With PBEsol ΔSCF on r2SCAN+rVV10 geometries, we obtain for a surface Ga atom (bonded to 3 As, and to O of the adsorbate; 0.4 Å below the adsorbate-free surface's top heavy atom; one of 3 alike) beside reacted N2O (split into N2 (with no bond to the surface) and O (on Ga)) on bare GaAs(110) surface (surface concentration Γ = 0.74 nm⁻²) (remark: its lab check passed, but had no case like this; its calibration, in a metal, may not carry over; other products may be lower) a Ga 2p3/2 BE (vs. E<sub>vac</sub> of the adsorbate-free surface, one-point calibration to experiment) of 1121.67 eV.
Calculations on a Ga atom (bonded to 3 C, and to O of the surface) of intact adsorbed GaMe3 on hydroxylated monoclinic ZrO<sub>2</sub>(-111) surface (4.5 bridging OH/nm²) (surface concentration Γ = 0.75 nm⁻²) with HSE06 ΔSCF on r2SCAN+rVV10 geometries (remark: its lab check passed, but had no case like this; its calibration, in a metal, may not carry over; a bond of the surface opens) yield a Ga 2p3/2 BE (vs. E<sub>vac</sub> of the adsorbate-free surface, one-point calibration to experiment) of 1120.69 eV.
Calculations on a surface Ga atom (bonded to 3 O, and to F of the adsorbate; 0.1 Å below the adsorbate-free surface's top heavy atom; one of 3 alike) beside reacted NF3 (split into NO (with O from the slab, with no bond to the surface) and 3 × F (on Ga)) on β-Ga<sub>2</sub>O<sub>3</sub> (010) surface without adsorbates (surface concentration Γ = 0.73 nm⁻²) with r2SCAN ΔSCF on r2SCAN+rVV10 geometries (remark: its lab check passed, but had no case like this; the surface is metastable, as it has a lower form; its calibration, in a metal, may not carry over; other products may be lower) yield a Ga 2p3/2 BE (vs. E<sub>vac</sub> of the adsorbate-free surface, one-point calibration to experiment) of 1123.50 eV.
With HSE06 ΔSCF on r2SCAN+rVV10 geometries, we obtain for a surface Ga atom (bonded to 3 N, and to O of the adsorbate; level with the adsorbate-free surface's top heavy atom; Ga-N 1.87 to 1.95 Å, Ga-adsorbate O 2.16 Å) beside intact adsorbed CO2 on bare GaN(10-10) (coverage 1.01 per nm²) (remark: its lab check passed, but had no case like this; its calibration, in a metal, may not carry over) a Ga 2p3/2 BE (vs. E<sub>vac</sub> of the adsorbate-free surface, one-point calibration to experiment) of 1122.14 eV.
With r2SCAN ΔSCF on r2SCAN+rVV10 geometries, we obtain for a surface Ga atom (bonded to 4 O, and to O of the adsorbate; 1.0 Å below the adsorbate-free surface's top heavy atom) beside the adsorbed product of the step O-Ti(OiPr)3* + H2O → O-Ti(OH)(OiPr)2* + iPrOH (earlier: Ti(OiPr)4 binds at O-H and loses OiPr as iPrOH) on amorphous InGaZnO<sub>4</sub> with 6.9 OH groups/nm² (surface concentration Γ = 0.86 nm⁻²) (remark: its lab check passed, but had no case like this; one small patch, and a learned potential made the glass; the surface is metastable, as it has a lower form; its calibration, in a metal, may not carry over; the product may have lower forms) a Ga 2p3/2 BE (vs. E<sub>vac</sub> of the adsorbate-free surface, one-point calibration to experiment) of 1122.02 eV.
With r2SCAN ΔSCF on r2SCAN+rVV10 geometries, we obtain for a surface Ga atom (bonded to 3 As, and to O of the adsorbate; 2.6 Å below the adsorbate-free surface's top heavy atom) beside intact adsorbed O2 on bare In0.5Ga0.5As(110) (coverage 0.69 per nm²) (remark: its lab check passed, but had no case like this; the alloy is an ordered stand-in; its calibration, in a metal, may not carry over; a bond of the surface opens) a Ga 2p3/2 BE (vs. E<sub>vac</sub> of the adsorbate-free surface, one-point calibration to experiment) of 1121.91 eV.